DFT results

DFT-PBEsol predicts that the (11-20) surface of BaCa2Zn2Ga2 [R-3m] (4.5 Å film) has a density of states within about 0.2 eV of the Fermi energy of 0.686 states/eV per atom.

r²SCAN+SOC predicts that the (110) facet of tetragonal TaPd [P4/nmm, #129] (4.6 Å thick film) has a density of states within about 0.2 eV of the Fermi energy of 1.086 states/eV per atom.

DFT-PBEsol predicts that the (010) surface of Hf3Pt2PdZnIn2 [Amm2] (6.4 Å film) has a density of states within about 0.2 eV of the Fermi energy of 1.064 states/eV per atom.

DFT-r2SCAN predicts that the (100) facet of orthorhombic Ca2Pd2Ag [Immm, #71] (8.9 Å thick film) has a density of states within about 0.2 eV of the Fermi energy of 0.298 states/eV per atom.

rMS-RPBEl gives the (111) facet of cubic Ir6Al2B [Fm-3m, #225] (4.5 Å thick film) a density of states within about 0.2 eV of the Fermi energy of 0.921 states/eV per atom.

WC predicts that the (010) facet of monoclinic Ba4TeI4 [C2/m, #12] (7.3 Å thick film) has a density of states within about 0.2 eV of the Fermi energy of 0.625 states/eV per atom.

WC gives a thin (110)-oriented layer of CrMnAl2 (thickness ≈ 10 Å, Cd substituted for the outermost Al) a density of states within about 0.2 eV of the Fermi energy of 0.604 states/eV per atom.

DFT-HSE06 predicts that the (100) facet of tetragonal Ag5Cu3 [I4mm, #107] (5.9 Å thick film) (remark: doubtful) has a density of states within about 0.2 eV of the Fermi energy of 0.298 states/eV per atom.

vdW-DF-cx gives the (100) facet of tetragonal Ti4MoN4 [I4/m, #87] (13.2 Å thick film) a density of states within about 0.2 eV of the Fermi energy of 0.451 states/eV per atom.

DFT-r2SCAN predicts that cubic NbRhSb [F-43m, #216] (remark: doubtful) has a density of states within about 0.2 eV of the Fermi energy of 0.746 states/eV per atom and a mean Fermi velocity ⟨v_F⟩ of 2.488 10⁵ m/s.

TM predicts that the (110) facet of tetragonal ordered Hf0.5Ti1.5Pd [P4mm, #99] (8.8 Å thick film) has a density of states within about 0.2 eV of the Fermi energy of 1.214 states/eV per atom.

DFT-PBEsol gives the (100) facet of tetragonal VPd [P4/nmm, #129] (13.8 Å thick film) a density of states within about 0.2 eV of the Fermi energy of 1.180 states/eV per atom.

DFT-r2SCAN gives the (110) facet of cubic MgZrCo2 [Fm-3m, #225] (4.3 Å thick film) a density of states within about 0.2 eV of the Fermi energy of 0.928 states/eV per atom.

DFT-HSE06 gives a thin (100)-oriented layer of RuCuAl4 (thickness ≈ 12 Å, Ni substituted for the outermost Al) a density of states within about 0.2 eV of the Fermi energy of 0.352 states/eV per atom.

r²SCAN+SOC gives the (10-10) surface of Y4PdZn2Al [R-3m] (5.7 Å film) a density of states within about 0.2 eV of the Fermi energy of 0.690 states/eV per atom.

DFT-r2SCAN gives the (0001) surface of Ag8Cu [P-31m] (6.9 Å film) (remark: doubtful) a density of states within about 0.2 eV of the Fermi energy of 0.258 states/eV per atom.

v2-sregTM predicts that the (10-10) facet of hexagonal MgLaZn [P-62m, #189] (19.1 Å thick film) has a density of states within about 0.2 eV of the Fermi energy of 0.992 states/eV per atom.

DFT (LDA) predicts that the (10-11) facet of rhombohedral Mg3Ga [R-3m, #166] (10.4 Å thick film) (remark: doubtful: the cells may differ in a second way, such as a distortion that only some of them made, so their differences needn't come from the stated change) has a density of states within about 0.2 eV of the Fermi energy of 0.338 states/eV per atom.

r²SCAN+D3(BJ) gives the (10-10) facet of trigonal Zn2Al7 [P-31m, #162] (12.7 Å thick film) a density of states within about 0.2 eV of the Fermi energy of 0.394 states/eV per atom.

DFT-HSE06 gives Mg5Rh4In [P4/mmm] a density of states within about 0.2 eV of the Fermi energy of 0.319 states/eV per atom.

DFT-PBEsol predicts that a thin (10-11)-oriented layer of CoPt4 (~7 Å slab cut parallel to {733} of the cubic parent structure, with Ni occupying the outermost Pt sites) has a density of states within about 0.2 eV of the Fermi energy of 1.466 states/eV per atom, a near-E_F spin polarization of -29.90 % and a maximum atom-resolved spin moment of 1.973 Bohr magnetons.

DFT-HSE06 gives tetragonal CaAuBi2 [P4/nmm, #129] a density of states within about 0.2 eV of the Fermi energy of 0.433 states/eV per atom.

DFT-r2SCAN gives the (110) facet of tetragonal MoFe4 [I4/m, #87] (13.5 Å thick film) (remark: doubtful) a density of states within about 0.2 eV of the Fermi energy of 0.619 states/eV per atom, a near-E_F spin polarization of -15.02 % and a maximum atom-resolved spin moment of 2.914 Bohr magnetons.

DFT-PBEsol gives the (11-20) surface of Ni2SnSb [P-6m2] (3.9 Å film) (remark: doubtful) a density of states within about 0.2 eV of the Fermi energy of 0.470 states/eV per atom.